Simulation summary

A Zn-for-Ga substitution in wurtzite gallium nitride (most stable geometry for each charge state) was studied in hybrid DFT (HSE06) (remark: not checked against measurements), where its ΔEf (q = 0) at a hydrostatic volume change ΔV/V0 = -1.5% equals 39 meV, its ΔEf (q = 0) at a hydrostatic volume change ΔV/V0 = +1.5% equals -44 meV, its formation energy at -2% (001) biaxial strain relative to the unstrained crystal, q = 0 equals 2 meV, its formation energy at +2% (001) biaxial strain relative to the unstrained crystal, q = 0 equals -80 meV, its strain-induced shift in formation energy for the lowest-energy defect orientation, uniaxial stress along [100], -1% strain, q = 0 equals -19 meV and its strain-induced shift in formation energy for the lowest-energy defect orientation, uniaxial stress along [100], +1% strain, q = 0 equals -36 meV.